DFT results

ScIn₂GaO₆ in R3, substitutional Pb impurity at the Ga site, 1/4 substitution by DFT-r2SCAN (remark: doubtful) -> M_tot per cell 0.926 μB
ordered K₀.₅Rb₀.₅Au (110) in Fm3̄m, 14.5 Å slab by DFT-PBE -> ⟨dNN⟩ 3.500 Å, slab thickness d between the centres of the outermost atoms 11.90 Å, minimum distance between any two atoms 3.437 Å
Ga₂AlAs₃ (010) in Imm2, 12.2 Å slab by HSE06@PBE -> theoretical minimum direct band gap 1.835 eV
ordered W₀.₂₅Mo₀.₇₅N in P3̄m1, neutral N vacancy (next to 6 Mo), 32-atom supercell by DFT-r2SCAN -> near-Fermi-level density of states (DOS, window half-width ≈ 0.4 eV) 0.379 states/eV per atom
MoSeTe in Cm, 2D form, number of layers: 1 by r²SCAN+rVV10 -> E_vac − E_VBM 5.16 eV
GeSi2 in P3m1, P substituting for Ge (site 1 of 4), 1 in 12 by PET-OMat-S (machine-learned potential) -> substitutional energy 0.08 eV
TiO₂, film, in (001) orientation,, thickness: approx. 9 Å by TPSS -> electron affinity 3.87 eV
ordered Ge₀.₂₅Si₀.₇₅ in Cm by DFT-PBEsol -> a-axis lattice constant 20.16 Å, b 3.880 Å, c-axis lattice parameter 6.720 Å
4H-SiC (101̄0) in P6₃mc, film thickness: 10.7 Å, termination: H by PBE+D3 (remark: doubtful: it includes the strain energy of another functional's geometry) -> γ (relative to bulk and molecular H₂) 0.053 J/m2
RuCo2NiSi8 in P4/mmm by DFT-PBE -> near-Fermi-level density of states (DOS, window half-width ≈ 0.4 eV) 0.365 states/eV per atom
Ta₂W₂Mo in Cm by DFT-PBEsol -> E_form -0.09 eV atom⁻¹
YInAlGaO6 in R3 by DFT-PBEsol -> electron effective mass 0.32 m_0
SnSiC2 in P63mc by HSE06@PBE -> theoretical widest band gap in the vicinity of the Fermi level 1.948 eV, theoretical HOMO-LUMO energy gap ΔEHL 1.948 eV
SnSb₂Se₂Te₂ in R3̄m, substitutional Ga impurity at the Sn site, 1/4 substitution by DFT-PBEsol -> near-Fermi-level density of states (DOS, window half-width ≈ 0.4 eV) 0.393 states/eV per atom
Ga₅AlAs₆ in R3 by WC -> theoretical widest band gap in the vicinity of the Fermi level 0.666 eV, theoretical HOMO-LUMO energy gap ΔEHL 0.666 eV
In₂GaAs₃ (010) in Cc, 19.0 Å slab by SevenNet-0+D3(BJ) (machine-learned potential) -> γ_surf 0.66 J/m2
LaY (101̄0) in R3̄m, 4.2 Å slab by DFT-PBE -> work function φ 2.97 eV
PdPtTe₂ (001) in C2/m, 6.8 Å slab by DFT-PBEsol -> near-Fermi-level density of states (DOS, window half-width ≈ 0.2 eV) 0.539 states/eV per atom
AuCuSn₂ in Pnnm by DFT-PBE -> E_form -0.11 eV atom⁻¹
In₆PAs₄Sb in R3, substitutional Si impurity at the As site (site 2 of 2), 1/8 substitution by DFT-PBE -> a-axis lattice constant 7.553 Å, mean dopant-site bond length (CN = 4) 2.595 Å, change in average atomic volume -0.568 %
MgAg₂ (001) in Cmcm, 9.5 Å slab by DFT-PBEsol -> near-Fermi-level density of states (DOS, window half-width ≈ 0.2 eV) 0.313 states/eV per atom
Sc₂TiSiO₇ (010) in Cm, 8.7 Å slab by DFT-r2SCAN -> electron affinity 2.24 eV
RuNiSi₄ (101) in P4/mmm, 9.5 Å slab by DFT-r2SCAN -> near-Fermi-level density of states (DOS, window half-width ≈ 0.2 eV) 0.481 states/eV per atom
BeNi3Al2 in Cmmm, (010) surface, 6.0 Å film by PW91 (remark: doubtful: it includes the strain energy of another functional's geometry) -> γ_surf 1.59 J/m2